{"formula": "monoclinic MgNbF6", "sg": "C2/m", "xc": "r2SCAN and HSE06", "electronic contribution to the dielectric constant": 2.05, "ionic permittivity": 3.48, "refractive index": 1.43, "birefringence Δn": 0.010, "R (below E_g)": 0.032, "electronic dipole polarizability [Å³ per formula unit]": 7.18}
{"formula": "cubic TiMnCoSi", "sg": "F-43m", "xc": "r²SCAN", "electronic contribution to the dielectric constant": 28.4, "ionic permittivity": 24.6, "refractive index": 5.33, "birefringence Δn": 0.000, "R (below E_g)": 0.468, "electronic dipole polarizability [Å³ per formula unit]": 9.84}